Calculated properties

When Be2AlGe2N5 (#4) is calculated with DFT-r2SCAN, the density is 4.57 g/cm³, the energy above competing phases is 12 meV/atom and the cohesive energy is 5.21 eV/atom.
When BaVSe4 (#167) is calculated with DFT-r2SCAN, the density is 5.30 g/cm³, the energy above competing phases is 6 meV/atom and the cohesive energy is 4.04 eV/atom.
We ran DFT-r2SCAN on AuAl (#62) (no spin) and found that its density is 10.77 g/cm³, its cohesive energy is 3.91 eV/atom and its states at Fermi level is 0.233 per eV per atom. Experimentally, AuAl (distorted MnP (B31) type, P21/m) has a density of 11 g/cm³ (X-ray density, Guinier X-ray diffraction).
We ran r2SCAN+rVV10 on GaCl2F (#2) and found that its density is 3.09 g/cm³, its energy above competing phases is 12 meV/atom and its cohesive energy is 3.52 eV/atom.
When Cu2MgO4 (Fd-3m) is calculated with r2SCAN+U, the density is 5.01 g/cm³ and the energy above competing phases is 78 meV/atom.
We ran DFT-r2SCAN on ZnHfRuO6 (#102) and found that its density is 7.16 g/cm³, its energy above competing phases is 113 meV/atom, its cohesive energy is 5.40 eV/atom and its states at Fermi level is 0.26 per eV per atom.
We ran r2SCAN+rVV10 on Bi2CrS4 (#12) and found that its density is 6.22 g/cm³, its energy above competing phases is 88 meV/atom, its cohesive energy is 3.59 eV/atom and its states at Fermi level is 0.08 per eV per atom.
We ran r2SCAN+U on CrMo2O6 (#14) and found that its density is 5.76 g/cm³ and its energy above competing phases is 42 meV/atom.
We ran DFT-r2SCAN on K2Na3B3 (I4/mmm) and found that its density is 1.10 g/cm³, its energy above competing phases is 82 meV/atom, its cohesive energy is 2.91 eV/atom and its states at Fermi level is 0.32 per eV per atom.
We ran DFT-r2SCAN on Fe2Co3 (#166) and found that its density is 8.47 g/cm³, its cohesive energy is 4.85 eV/atom and its states at Fermi level is 0.505 per eV per atom.
When NaZnAl2N3 (Pmn21) is calculated with DFT-r2SCAN, the density is 3.68 g/cm³, the energy above competing phases is 39 meV/atom, the cohesive energy is 4.39 eV/atom and the states at Fermi level is 0.01 per eV per atom.
When Pd3Ge2 (#63) is calculated with DFT-r2SCAN, the density is 9.75 g/cm³, the energy above competing phases is 40 meV/atom, the cohesive energy is 4.45 eV/atom and the states at Fermi level is 0.29 per eV per atom.
When PdCrSe3 (#11) is calculated with r2SCAN+rVV10, the density is 6.63 g/cm³, the energy above competing phases is 71 meV/atom, the cohesive energy is 3.78 eV/atom and the states at Fermi level is 0.48 per eV per atom.
When CaZn2O3 (#166) is calculated with DFT-r2SCAN, the density is 5.51 g/cm³, the energy above competing phases is 211 meV/atom and the cohesive energy is 4.21 eV/atom.
When Ca3MoO5 (#14) is calculated with DFT-r2SCAN, the density is 4.21 g/cm³, the energy above competing phases is 89 meV/atom and the cohesive energy is 5.71 eV/atom.
We ran r2SCAN+rVV10 on HfCo2Bi (Pmma) and found that its density is 11.13 g/cm³, its energy above competing phases is 95 meV/atom, its cohesive energy is 4.97 eV/atom and its states at Fermi level is 0.61 per eV per atom.